Calculated properties

| Compound | Space group | Case | Theory | Remark | Result |
|---|---|---|---|---|---|
| Cd2ZnSe3 | Cc | - | at 0 K, r²SCAN+rVV10 | - | maximum rij^S 3.91 pm/V; maximum clamped electro-optic figure of merit n³r 65.3 pm/V; maximum clamped EO figure of merit n³r/εr (εr in the field direction) 6.64 pm/V |
| NdRbTe4 | P4/nbm, #125 | - | r2SCAN | - | density 5.49 g/cm3; E_compound − E_competing phases -3 meV per atom |
| F6InSc | R-3, #148 | - | HSE06 | - | calculated direct gap Eg^dir 8.38 eV |
| Ta4W3 | I4/mmm, #139 | - | r2SCAN | - | volume 17.0 Å³ per atom |
| Bi5Na4Sn2 | P2/m, #10 | - | r²SCAN+rVV10 | - | ΔEf -0.24 eV per atom |
| CIn2Th3 | Cmmm, #65 | - | r2SCAN | - | magnetic moment 0.00 Bohr magnetons per atom |
| wolframite-type NbO4Sc | P2/c, #13 | - | r2SCAN | - | κph,a (300 K, r2SCAN BTE) 8.80 W/mK; κph(300 K) parallel to b from the Peierls–Boltzmann equation at the r²SCAN level 5.70 W/mK; r2SCAN BTE lattice thermal conductivity along c at 300 K 10.48 W/mK; mean free path above which phonons carry half of the heat at 300 K (Boltzmann transport, r²SCAN) 22.6 nm; r2SCAN-BTE orientationally averaged lattice thermal conductivity at 300 K in the isotopically pure limit 8.33 W/mK; r2SCAN BTE 4ph share of heat-carrying phonon scattering at T = 300 K 4.0 % |
| Al2MgN4Si | Pmn21, #31 | temperature: 300 | HSE06 | - | lattice thermal conductivity along the c axis at 300 K (BTE, HSE06) 105.66 W/mK |
| Mo2O6Ta | P42/mnm, #136 | - | HSE06 | - | calculated band-gap energy 0.92 eV |
| O6RhY3 | R-3, #148 | - | r2SCAN | - | calculated band-gap energy 2.29 eV |
| BiAlSeCl4 | I-4 | (112) surface | r²SCAN+rVV10 | - | surface energy γ 0.21 J/m² |
| Co2CuO8P2 | P-1, #2 | temperature: 300 | Boltzmann equation in PET-OMat, on a structure that the potential relaxed and DFT didn't | without scattering by spins | κph,b (300 K, MLIP + BTE) 7.03 W/mK; κL,c(300 K) from MLIP + phonon BTE 4.91 W/mK |